First-principles data

compound	symmetry	method	band center of the strongest IR absorption [cm⁻¹]	intensity of the strongest infrared line [km/mol]	total infrared intensity [km/mol]	wavenumber of the highest-lying longitudinal polar phonon [cm⁻¹]
Nd₃BeCrS₇	No. 173	r2SCAN and HSE06	164	1084	6004	547
calcium copper selenite (CaCu(SeO₃)₂)	No. 15	r2SCAN and HSE06	646	1775	5274	877
BaTh(PO₄)₂	No. 15	r²SCAN	999	1848	8748	1148
Ba3InSe4Cl	I4/mcm	r2SCAN+rVV10 and r2SCAN	87	358	1711	263